At the r2SCAN+rVV10 level, an isolated (01-11)-oriented La2O3 film with 6 cation layers, taken from the hexagonal P-3m1 structure (indexed on a 3.9 × 3.9 × 6.1 Å cell, 2×1 cell, with 1 × (O replaced by 2 Cl) on each face per 55 Å² cell) (remark: not checked against measurements) shows a cation-plane spacing d(1–2), numbered from the outermost plane, mean of top and bottom of 2.949 angstrom, a cation-plane spacing d(2–3), numbered from the outermost plane, mean of top and bottom of 3.032 angstrom and a cation-plane spacing d(3–4), numbered from the outermost plane, mean of top and bottom of 2.951 angstrom. According to r2SCAN+rVV10, an unsupported (101) nanosheet comprising 8 cationic layers of orthorhombic Pca21-Hf0.5Zr0.5O2 (polar axis c, Hf and Zr in alternate planes, with 2 × (O replaced by 2 F) on each face per 37 Å² cell) (remark: not checked against measurements; it may have no barrier to the lower form; only metastable) has a vertical distance from cation layer 1 to cation layer 2, counted from the surface with positive bound charge of 1.872 angstrom and a vertical distance from cation layer 2 to cation layer 3, counted from the surface with positive bound charge of 1.751 angstrom.